AgAuCd$_2$Bi$_2$ (space group R3m, rhombohedral), +1% biaxial strain in the (0001) plane; GGA-PBE; mean atomic volume: 26.7 Å^3/atom
SnSi$_5$ (space group P3m1, trigonal); GW (G₀W₀@PBE); theoretical bandgap: 0.53 eV
LaThW$_2$B$_8$ (space group Amm2, orthorhombic), +1.5% biaxial strain in the (001) plane; r²SCAN; theoretical bandgap: 0.00 eV
Fe$_3$CoPt$_8$ (space group P2/m, monoclinic); LDA (remark: not the ground state); avg. NN distance at the Pt site (12 neighbors): 2.691 angstrom
Mg$_3$CrAl$_9$Si$_5$ (space group P$\bar{6}$2m, hexagonal); GGA-PBE; net spin moment: 0.03 μ_B/atom
Ge11Si3 (space group Cm); r²SCAN; ΔH$_f$: 0.01 eV/atom
W$_3$MoSi$_8$ (space group P2/m, monoclinic), -1.5% biaxial strain in the (010) plane; GGA-PBEsol; electronic density of states near the Fermi level (within about 0.4 eV): 0.114 states/eV per atom; total energy per atom referenced to zero strain: 11.64 meV atom⁻¹; average in-plane stress (σ$_{xx}$ + σ$_{yy}$)/2 (tensile > 0): -9.606 GPa
α-aluminum oxide (space group R$\bar{3}$c, rhombohedral); PET-MAD-S 1.6 (machine-learned potential); relative energy vs. the C2/m polymorph: -15.86 meV atom⁻¹